[LAK] rock-salt YSe (Fm-3m): DOS near E_F (about ±0.2 eV) = 0.505 states/eV per atom, ⟨v_F⟩ = 8.467 10⁵ m/s
[PBEsol] Ni4CdGe (P-6m2): DOS near E_F (about ±0.2 eV) = 0.660 states/eV per atom